- Cs3Rb3AlF8 [R-3m]: DFT (r2SCAN) ΔH_f -3.01 eV/atom